Calculated properties

* Ag2Au2In(22-1) surface [No. 15]: r2SCAN meta-GGA surface energy 0.84 J/m²
* Ti3Bi [Cmcm], (010) surface: r2SCAN meta-GGA surface energy 0.86 J/m²
* Bi2MgSnO6(2-1-13) surface [No. 146]: r2SCAN meta-GGA surface energy 0.94 J/m²
* La2Y2O(100) surface [No. 123]: r2SCAN+rVV10 surface energy 1.05 J/m²
* Cu2InAlSe3S(010) surface [No. 1]: r2SCAN meta-GGA surface energy 0.45 J/m²
* Mn5Si3-type Zr5Si3(10-12) surface: r2SCAN meta-GGA surface energy 1.88 J/m²
* BaW3O10 [P21/c], (100) surface: r2SCAN meta-GGA surface energy 0.24 J/m²
* BaW2O6 [Cmcm], (110) surface: r2SCAN meta-GGA surface energy 1.05 J/m²